* TiN(100) (clean surface), reaction [C2H6N]* + Ru(cymene)(chd) → [C2H6N]Ru(cymene)* + chd (Ru(cymene)(chd) = (1,3-cyclohexadiene)(p-cymene)ruthenium) at a full inhibitor layer of bis(dimethylamino)dimethylsilane (bound by SiMe2(NMe2)2 → SiC4H12N* + C2H6N*; 1.1 per nm²), 10 Pa gas pressure, 1.78 nm² cell: transition-state theory on optB88-vdW//r²SCAN+rVV10 (remark: not checked against measurements; a spectator ligand has slipped on or left its metal; from a constrained structure, not a true saddle; with estimated vibrations) log₁₀ of the net reaction rate per surface site (s⁻¹) at 150 °C, side reactions ignored -24.1, log₁₀ of the net reaction rate per surface site (s⁻¹) at 250 °C, side reactions ignored -20.0, log₁₀ of the net reaction rate per surface site (s⁻¹) at 350 °C, side reactions ignored -17.2
* bare copper(111), reaction [C4H7O2]* + Ru(tmm)(CO)3 → [C4H7O2]Ru(tmm)(CO)2* + CO (Ru(tmm)(CO)3 = tricarbonyl(trimethylenemethane)ruthenium) at a full inhibitor layer of butanoic acid (bound by nPrCOOH → C4H7O2* + ½ H2; 6.1 per nm²), less one molecule per cell,, 10 Pa gas pressure, 1.48 nm² cell: transition-state theory on optB88-vdW//r²SCAN+rVV10 (remark: not checked against measurements; an unconfirmed saddle; the separated products may be too high; with estimated vibrations) log₁₀ of the net reaction rate per surface site (s⁻¹) at 150 °C, side reactions ignored -22.6, log₁₀ of the net reaction rate per surface site (s⁻¹) at 250 °C, side reactions ignored -18.5, log₁₀ of the net reaction rate per surface site (s⁻¹) at 350 °C, side reactions ignored -15.7
* a-HfO2 (6.7 OH/nm²), reaction [C6H6N]* + Hf(OiPr)4 → OiPr* + [C6H6N]Hf(OiPr)3 (Hf(OiPr)4 = tetraisopropoxohafnium) at a full inhibitor layer of aniline (bound by aniline + OH* → C6H6N* + H2O; 4.2 per nm²), 10 Pa gas pressure, 1.19 nm² cell: transition-state theory on optB88-vdW//r²SCAN+rVV10 (remark: not checked against measurements; crowded by its periodic images; from a constrained structure, not a true saddle; one patch of a glass that a learned potential made; the separated products may be too high; with estimated vibrations) log₁₀ of the net reaction rate per surface site (s⁻¹) at 150 °C, side reactions ignored -9.6, log₁₀ of the net reaction rate per surface site (s⁻¹) at 250 °C, side reactions ignored -8.7, log₁₀ of the net reaction rate per surface site (s⁻¹) at 350 °C, side reactions ignored -8.1
* amorphous Al2O3 with 7.2 OH per nm², reaction O-H* + HfCl4 → O-HfCl3* + HCl at a full inhibitor layer of bis(dimethylamino)dimethylsilane (bound by SiMe2(NMe2)2 + H* → SiC4H12N* + C2H7N; 1.8 per nm²), 1.11 nm² cell, gas at 10 Pa: transition-state theory on ωB97M-V//r²SCAN+rVV10 (remark: not checked against measurements; a lower path may exist; from a constrained structure, not a true saddle; one patch of a glass that a learned potential made; the separated products may be too high; the slab has a lower form; the top may be a constrained point on the way into the layer; with estimated vibrations) log₁₀ of the net reaction rate per surface site (s⁻¹) at 150 °C, side reactions ignored -4.6, log₁₀ of the net reaction rate per surface site (s⁻¹) at 250 °C, side reactions ignored -1.3, log₁₀ of the net reaction rate per surface site (s⁻¹) at 350 °C, side reactions ignored 0.8
* bare ruthenium(0001), reaction Ru(tmm)(CO)3 → Ru(tmm)(CO)2* + CO* (Ru(tmm)(CO)3 = tricarbonyl(trimethylenemethane)ruthenium) at a full inhibitor layer of diethyl disulfide (bound by Et2S2 → 2 C2H5S*; 2.5 per nm²), 10 Pa gas pressure, 1.57 nm² cell: transition-state theory on rev-vdW-DF2//r²SCAN+rVV10 (remark: not checked against measurements; from a constrained structure, not a true saddle; the inhibitors move aside, over an unknown barrier; the product can fall back, so it assumes a further step that takes 1 s; the top may be a constrained point on the way into the layer; with estimated vibrations) log₁₀ of the net reaction rate per surface site (s⁻¹) at 150 °C, side reactions ignored -10.1, log₁₀ of the net reaction rate per surface site (s⁻¹) at 250 °C, side reactions ignored -8.4, log₁₀ of the net reaction rate per surface site (s⁻¹) at 350 °C, side reactions ignored -8.0
* amorphous Si3N4 surface with 4.3 F atoms and 4.3 NH groups per nm², reaction Ru(dmbd)(CO)3 → Ru(dmbd)(CO)2* + CO (Ru(dmbd)(CO)3 = tricarbonyl(2,3-dimethylbutadiene)ruthenium), 10 Pa gas pressure, 1.16 nm² cell: transition-state theory on r²SCAN+rVV10 (remark: this method missed its lab check on sticking probabilities; a higher saddle may lie on the way; an unconfirmed saddle; an upper limit; its edge-sharing tetrahedra may be unusually reactive; one patch of a glass that a learned potential made; the slab has a lower form) log₁₀ of the net reaction rate per surface site (s⁻¹) at 150 °C, side reactions ignored -13.0, log₁₀ of the net reaction rate per surface site (s⁻¹) at 250 °C, side reactions ignored -10.7, log₁₀ of the net reaction rate per surface site (s⁻¹) at 350 °C, side reactions ignored -9.0, log₁₀ of the net reaction rate per surface site (s⁻¹) at 450 °C, side reactions ignored -7.8
* hydroxylated wurtzite ZnO(0001) (5.6 bridging OH/nm²), reaction MoO2Cl2 → MoO2Cl* + Cl* at a full inhibitor layer of (dimethylamino)trimethylsilane (bound by SiMe3(NMe2) + H* → SiC3H9* + C2H7N; 2.8 per nm²), 10 Pa gas pressure, 1.44 nm² cell: transition-state theory on r²SCAN+rVV10 (remark: not checked against measurements; a product has no bond to the surface, and might desorb; a surface atom is drawn up, over an unknown barrier; from a constrained structure, not a true saddle; the polar slab has an unscreened field; the product can fall back, so it assumes a further step that takes 1 s; the top may be a constrained point on the way into the layer; with estimated vibrations) log₁₀ of the net reaction rate per surface site (s⁻¹) at 250 °C, side reactions ignored -7.7, log₁₀ of the net reaction rate per surface site (s⁻¹) at 400 °C, side reactions ignored -9.1, log₁₀ of the net reaction rate per surface site (s⁻¹) at 550 °C, side reactions ignored -9.9
* a-MoO3 surface (4.1 OH nm⁻²) representing the native oxide of molybdenum, reaction O-H* + HfCl4 → O-HfCl3* + HCl at a full inhibitor layer of bis(dimethylamino)dimethylsilane (bound by SiMe2(NMe2)2 + H* → SiC4H12N* + C2H7N; 2.0 per nm²), 10 Pa gas pressure, 1.46 nm² cell: transition-state theory on HSE06-D3(BJ)//r²SCAN+rVV10 (remark: not checked against measurements; from a constrained structure, not a true saddle; one patch of a glass that a learned potential made; the products lie above the transition state; the separated products may be too high; the top may be a constrained point on the way into the layer; with estimated vibrations) log₁₀ of the net reaction rate per surface site (s⁻¹) at 150 °C, side reactions ignored 4.1, log₁₀ of the net reaction rate per surface site (s⁻¹) at 250 °C, side reactions ignored 4.1, log₁₀ of the net reaction rate per surface site (s⁻¹) at 350 °C, side reactions ignored 3.9
* Ge(100)-(2×1), with one H on each dimer atom, reaction Ge-H* + Si2H6 → Ge-SiH3* + SiH4, 1.28 nm² cell, gas at 10 Pa: transition-state theory on r²SCAN+rVV10 (remark: this method missed its lab check on sticking probabilities; other bonds change too; with estimated vibrations) log₁₀ of the net reaction rate per surface site (s⁻¹) at 150 °C, side reactions ignored -18.7, log₁₀ of the net reaction rate per surface site (s⁻¹) at 250 °C, side reactions ignored -14.7, log₁₀ of the net reaction rate per surface site (s⁻¹) at 350 °C, side reactions ignored -12.0, log₁₀ of the net reaction rate per surface site (s⁻¹) at 450 °C, side reactions ignored -10.1
* bare tungsten(110), reaction Hf(NMe2)4 → Hf(NMe2)3* + NMe2* (Hf(NMe2)4 = tetrakis(dimethylamido)hafnium) at a full inhibitor layer of tris(dimethylamino)(methyl)silane (bound by SiMe(NMe2)3 → SiC5H15N2* + C2H6N*; 1.3 per nm²), 10 Pa gas pressure, 1.48 nm² cell: transition-state theory on optB88-vdW//r²SCAN+rVV10 (remark: not checked against measurements; the inhibitors move aside, over an unknown barrier; the product can fall back, so it assumes a further step that takes 1 s; with estimated vibrations) log₁₀ of the net reaction rate per surface site (s⁻¹) at 150 °C, side reactions ignored -33.0, log₁₀ of the net reaction rate per surface site (s⁻¹) at 250 °C, side reactions ignored -30.5, log₁₀ of the net reaction rate per surface site (s⁻¹) at 350 °C, side reactions ignored -28.7
* a-WO3 surface (4.1 OH nm⁻²) representing the native oxide of tungsten, reaction O-[C6H11]* + HfCl4 → O-HfCl3* + [C6H11]Cl at a full inhibitor layer of 3-hexyne (bound by hexyne + H* → C6H11*; 2.7 per nm²), 10 Pa gas pressure, 1.46 nm² cell: transition-state theory on r²SCAN+rVV10 (remark: not checked against measurements; from a constrained structure, not a true saddle; one patch of a glass that a learned potential made; the separated products may be too high; with estimated vibrations) log₁₀ of the net reaction rate per surface site (s⁻¹) at 150 °C, side reactions ignored -16.4, log₁₀ of the net reaction rate per surface site (s⁻¹) at 250 °C, side reactions ignored -13.5, log₁₀ of the net reaction rate per surface site (s⁻¹) at 350 °C, side reactions ignored -11.4
* a-InGaZnO4 (6.9 OH/nm²), reaction O-H* + MoOCl4 → O-MoOCl3* + HCl, 10 Pa gas pressure, 1.16 nm² cell: transition-state theory on optB88-vdW//r²SCAN+rVV10 (remark: r2SCAN+rVV10 missed its lab check on sticking probabilities; a higher saddle may lie on the way; an unconfirmed saddle; from a constrained structure, not a true saddle; includes a rearrangement of the surface; one patch of a glass that a learned potential made; other bonds change too; the adsorbed molecule has a nearly broken bond; the slab has a lower form; with estimated vibrations) log₁₀ of the net reaction rate per surface site (s⁻¹) at 150 °C, side reactions ignored -5.0, log₁₀ of the net reaction rate per surface site (s⁻¹) at 250 °C, side reactions ignored -1.4, log₁₀ of the net reaction rate per surface site (s⁻¹) at 350 °C, side reactions ignored 1.0, log₁₀ of the net reaction rate per surface site (s⁻¹) at 450 °C, side reactions ignored 2.7